PET-MAD-S 1.6 (machine-learned potential) run on Cl₆NaRbTe (P312, No. 149) finished: lowest optical phonon frequency at Γ (imaginary shown as negative) = 26.21 cm⁻¹
DFT (r2SCAN) run on potassium copper phosphide (KCu₄P₃) (R-3m, No. 166) finished: D_calc = 4.639 g/cm^3, average nearest-neighbour interatomic distance = 2.395 Å, cell length a = 3.837 Å, lattice constant c = 32.53 Å, mean distance between the Cu site and its first-shell neighbors = 2.313 Å
DFT-PBEsol run on chalcopyrite zinc tin nitride, uniaxial strain ε = -1% along [001] (remark: doubtful: the gap is so narrow that the bands may be crossed or inverted) finished: calculated lowest direct bandgap = 0.025 eV
BEEF-vdW run on BaMg₂Au₂ intermetallic (I4/mmm, No. 139) finished: N(E) within ~0.2 eV of E_F = 0.453 states/eV per atom
hybrid DFT (HSE06) run on In3VO4 (Imm2) finished: average volume per atom = 19.3 A^3/atom
DFT-PBEsol run on Li2MgZnN2 (R3m), +1.5% shear strain between [11-20] and [1-100] finished: lowest optical phonon frequency at Γ (imaginary shown as negative) = 197.5 cm⁻¹, mean electronic dielectric constant ε_∞ = 5.942, orientationally averaged refractive index in the long-wavelength limit = 2.438
HSEsol run on Ti₂NiPdGa₂ intermetallic (P-6m2, No. 187), external pressure of 12 GPa finished: average volume per atom = 13.0 A^3/atom
DFT (r2SCAN) run on Y₂PdSn₃ intermetallic (Cm, No. 8) finished: formation energy = -0.74 eV/atom
DFT (r2SCAN) run on MgRuGa intermetallic (I4mm, No. 107) finished: N(E) within ~0.2 eV of E_F = 0.423 states/eV per atom, average v_F = 4.681 10⁵ m/s, Voigt–Reuss–Hill shear modulus = 63.71 GPa, modulus of elasticity (Hill average) = 157.5 GPa, elastic constant C11 = 206.1 GPa, elastic constant C12 = 95.41 GPa
BEEF-vdW run on cesium potassium gold chloride (Cs₂K₂AuCl₃) (P4/mmm, No. 123) finished: incompressibility = 12 GPa
DFT-PBEsol run on Ga5P2As3 (I-4m2) finished: average volume per atom = 21.6 A^3/atom
r²SCANh run on ordered BCl₁.₅I₁.₅ (Pm, No. 6), external pressure of 1.5 GPa finished: calculated lowest direct bandgap = 3.973 eV